ZnPbP$_{2}$ [I$\bar{4}$2d, No. 122], biaxially strained by +2% in the (001) plane / HSE06 / computed bandgap: 0.41 eV
K2CaCl4 [C2/m], +2% biaxial strain in the (010) plane, other dimensions held / r2SCAN / elastic strain energy: 3.136 meV per atom / average in-plane stress (tensile positive): 0.818 GPa